DFT results

When a (11-20)-oriented surface of TiS (titanium sulfide) (space group No. 187) is calculated with DFT-r2SCAN, the E_surf is 1.78 J/m².
We ran DFT-r2SCAN on a (100)-oriented surface of intermetallic RhCuGa2 (space group No. 67) and found that its electron work function is 4.53 eV.
When Au(100)|MgO|MgO|NiO at +0.5% strain is calculated with PBE, the work function W is 4.64 eV, the E_order is 131 meV, the 2D stress of the film is 2.86 N/m and the interfacial separation energy is 0.476 J/m².
We ran PET-MAD, on structures that it relaxed and DFT didn't on a (11-21)-oriented surface of intermetallic La3PdAg2In3 (space group No. 189) (remark: on the LaAg side of (11−21), with the saddle 0.36 eV below the gas) and found that its MLIP activation barrier Ea for N2 dissociation from the gas phase at MLIP-optimized geometries is 0.00 eV.
We ran DFT-r2SCAN on YNbSi (space group P4/nmm) and found that its ΔEf is -0.72 eV per atom.
We ran r²SCAN+rVV10 on intermetallic ThZr3Bi (space group No. 139) and found that its mean atomic volume is 26.4 Å³/atom.
When Sc4Ni2Ga16H (scandium nickel gallium hydride) (space group No. 107) (spin polarisation off) is calculated with DFT-r2SCAN, the volumetric mass density is 6.49 g/cc, the cohesive energy per atom is 3.61 eV per atom and the density of states at the Fermi energy is 0.292 per eV per atom.
When Cu3SBr (space group No. 42) is calculated with DFT-HSE06, the calculated band gap Eg is 1.58 eV.
We ran DFT-PBE on a (331)-oriented surface of half-Heusler NiZnSb (spin polarisation off) and found that its E_surf is 0.87 J/m².
When intermetallic ZrGa2 (space group No. 65) is calculated with DFT-r2SCAN, the volumetric mass density is 7.21 g/cc, the cohesive energy per atom is 4.41 eV per atom and the density of states at the Fermi energy is 0.31 per eV per atom.
When He_{i} in Y3Ta2Si3 (yttrium tantalum silicide) (space group No. 193) is calculated with DFT-r2SCAN, the interstitial helium binding energy is -1.39 eV, the volume change on inserting one He atom is 4.6 Å³ and the change in total magnetization of the cell upon insertion of one He atom is -0.66 μB.
As measured, RhSi (Pnma) has a density of 8.071 g/cm³ (MnP type, X-ray density). When MnP-type RhSi is calculated with DFT-r2SCAN, the volumetric mass density is 7.96 g/cc, the E_hull (compound itself excluded from the hull) is -49 meV per atom, the cohesive energy per atom is 5.90 eV per atom and the density of states at the Fermi energy is 0.27 per eV per atom.
We ran a fit to the RPA's screening (on r²SCAN's bands) on NaYO2 (sodium yttrium oxide) (space group No. 166) and found that its reciprocal screening length is 1.37 Å⁻¹.
We ran DFT-PBE on a (0001)-oriented surface of ScZr2Te6 (scandium zirconium telluride) (space group No. 162) and found that its electron work function is 5.37 eV.
We ran DFT-r2SCAN on La2RuSiAs (space group No. 129) and found that its calculated band gap Eg is 0.00 eV.
We ran r²SCAN+rVV10 on Cd3(OH)6·2H2O (space group No. 10) and found that its calculated band gap Eg is 2.68 eV.